We ran HSE06 + SOC on valence-band holes in CaBi$_6$O$_4$(PO$_4$)$_4$ (P$\bar{1}$) (remark: The holes are so heavy that they may hop rather than move in bands, which the calculation assumes) and found that its Seebeck coefficient (1e+18 cm⁻³ doping, 300 K) is 721 uV/K, its Seebeck coefficient (1e+19 cm⁻³ doping, 300 K) is 523 uV/K, its Seebeck coefficient (1e+20 cm⁻³ doping, 300 K) is 325 uV/K and its Seebeck coefficient (1e+21 cm⁻³ doping, 300 K) is 128 uV/K.